monoclinic ZrO2(001) surface, 7.8 Å film by PBE0@PBE -> electron affinity 2.19 eV [experiment: ZrO2 (phase not stated): electron affinity 2.07 eV]
CaCd2P2 (space group P-3m1), (11-20) surface, 6.4 Å film by GGA-PBEsol -> electron affinity 4.05 eV
HfZrSe4 (space group C2/m), sheet, 2 layers by HSE -> electron affinity 4.98 eV
1T-HfSe2, freestanding sheet, 2 layers by HSE06@PBE -> electron affinity 4.70 eV